Calculated properties

Formula	Symmetry	Functional	Result
CsBa2Mn2F11	I4/mmm	r2SCAN+U	energy offset ΔE to the next same-spin valence band 0.01 eV
Ga1 Mg1 O4 V1	P41, tetragonal	r2SCAN+U	energy offset ΔE to the next same-spin valence band 0.00 eV
Ni1 O6 Po1 Sr2	C2/m, monoclinic	r2SCAN+U	energy offset ΔE to the next same-spin valence band 0.27 eV
Cr1 F6 Fe1 Tl2	I4/mmm, tetragonal	r2SCAN+U	energy offset ΔE to the next same-spin valence band 0.57 eV
Cd1 Gd1 Rb1 Se3	Cmcm, orthorhombic	r2SCAN+rVV10	energy offset ΔE to the next same-spin valence band 0.00 eV
F8 Fe2 Pb1	I-42m, tetragonal	r2SCAN+U	energy offset ΔE to the next same-spin valence band 1.09 eV
C26H20MnN10O4S2	P-1, triclinic	r2SCAN+rVV10	energy offset ΔE to the next same-spin valence band 0.41 eV; E_VBM − E_VBM(opposite spin) 1.35 eV
UCm6O12	R-3, rhombohedral	DFT (r2SCAN)	energy offset ΔE to the next same-spin valence band 0.00 eV